When the (100) surface of Mg3S2Se (space group Immm) (9.3 Å film) is calculated with HSE, the electron affinity (EA) is 3.33 eV. When a neutral vacancy on the cobalt sublattice (site 7 of 7) in orthorhombic V-Co compound V$_3$Co$_{13}$ (space group Amm2, #38) (32-atom cell, V-rich growth conditions) is calculated with GGA-PBEsol (remark: doubtful), the energy of formation is 2.02 eV. We ran LDA on the (100) surface of tetragonal AgZn$_2$BO$_4$ (space group I-42m, #121) (thickness t = 11.8 Å) and found that its ionisation energy is 6.74 eV. We ran r²SCAN on the (110) surface of tetragonal Mg-Au-Al compound Mg$_4$Au$_5$Al (space group P4/mmm, #123) (thickness t = 9.2 Å) and found that its surface formation energy is 0.86 J/m^2. We ran r²SCAN on the (101) surface of Sr2Cu6As5 (space group I4/mmm) (8.2 Å film) (remark: doubtful: the cells may differ in a second way, such as a distortion that only some of them made, so their differences needn't come from the stated change) and found that its surface formation energy is 0.70 J/m^2. We ran HSE on a neutral La interstitial in LaPd3In2 (space group P63/mmc) (36-atom cell) and found that its density of electronic states g(E) within roughly 0.4 eV on either side of the Fermi level is 0.412 states/eV per atom. We ran HSE on the (11-20) surface of rhombohedral BaSrNCl (space group R3m, #160) (thickness t = 11.8 Å) and found that its calculated energy gap is 1.68 eV. When neutral zinc on the platinum site in tetragonal Pt-Cu-Zn compound Pt$_2$CuZn (space group I4/mmm, #139) (32-atom simulation cell, with respect to the elemental phases) is calculated with r²SCAN, the energy of formation is -0.06 eV. We ran r²SCAN on a lutetium-for-barium substitution in 2H-barium nickelate (1-in-6 replacement) and found that its net spin magnetisation per cell is 1 μ_B and its largest on-site spin moment is 0.823 μ_B. When a copper-for-palladium substitution in monoclinic magnesium rhodium palladium boride (MgRh$_2$PdB) (space group P2/m, #10) (1-in-6 replacement) is calculated with r2SCAN+SOC, the density of electronic states g(E) within roughly 0.4 eV on either side of the Fermi level is 0.691 states/eV per atom. We ran AM05 on monoclinic Cs$_2$Ge$_3$Te$_5$ (space group C2/m, #12) (remark: doubtful: it includes the strain energy of another functional's geometry) and found that its E$_{form}$ is -0.47 eV per atom. When an isolated sheet of hexagonal WTe$_2$ (tungsten ditelluride) (space group P-6m2, #187) (thickness of 3 layers) is calculated with rVV10, the cleavage energy E$_{cl}$ is 0.45 J/m^2.